DFT results

Compound	Space group	System	Method	Remark	Result
Ti3P-type Nb3Si	P42/n	titanium dissolved at low concentration	DFT-r2SCAN	it replaces Nb	E_sol at the solubility limit 0.33 eV; relaxation volume ΔV_rel -1.2 Å³ per solute atom
Co2Si (dicobalt silicide)	Pnma	barium dissolved at low concentration	DFT-r2SCAN	it replaces Si	E_sol at the solubility limit 6.92 eV; relaxation volume ΔV_rel 16.9 Å³ per solute atom
β1-AlCu3	Fm-3m	iron dissolved at low concentration	DFT-r2SCAN	it replaces Cu	E_sol at the solubility limit 0.56 eV; relaxation volume ΔV_rel 1.3 Å³ per solute atom; impurity moment μ_imp 2.9 Bohr magnetons
Ni20Ta3B6	Fm-3m	copper dissolved at low concentration	DFT-r2SCAN	it replaces Ta	E_sol at the solubility limit -0.03 eV; relaxation volume ΔV_rel -4.6 Å³ per solute atom
V3CP	Cmcm	niobium dissolved at low concentration	DFT-r2SCAN	it replaces V	E_sol at the solubility limit 0.58 eV; relaxation volume ΔV_rel 5.4 Å³ per solute atom
PdCr3N	P-4m2	aluminum dissolved at low concentration	DFT-r2SCAN	it replaces Cr	E_sol at the solubility limit 1.07 eV; relaxation volume ΔV_rel -0.4 Å³ per solute atom
MnFe6Ga6	Immm	dilute Mo solute	DFT-r2SCAN	it replaces Mn	E_sol at the solubility limit 0.69 eV; relaxation volume ΔV_rel -1.2 Å³ per solute atom
La4Rh3	I-43d	dilute Cu solute	DFT-r2SCAN	it replaces Rh	E_sol at the solubility limit 0.03 eV; relaxation volume ΔV_rel 3.7 Å³ per solute atom
VTi7N8	Fm-3m	silicon dissolved at low concentration	DFT-r2SCAN	it replaces Ti	E_sol at the solubility limit 2.15 eV; relaxation volume ΔV_rel -2.6 Å³ per solute atom
C14 Fe2W	-	manganese dissolved at low concentration	DFT-r2SCAN	it replaces W	E_sol at the solubility limit -0.16 eV; relaxation volume ΔV_rel -1.0 Å³ per solute atom; impurity moment μ_imp 3.6 Bohr magnetons
epsilon-Sn2Au	-	aluminum dissolved at low concentration	DFT-r2SCAN	it replaces Sn	E_sol at the solubility limit 0.58 eV; relaxation volume ΔV_rel -7.5 Å³ per solute atom
AlTa3C2	P63/mmc	phosphorus dissolved at low concentration	DFT-r2SCAN	it replaces Al	E_sol at the solubility limit 2.01 eV; relaxation volume ΔV_rel -3.7 Å³ per solute atom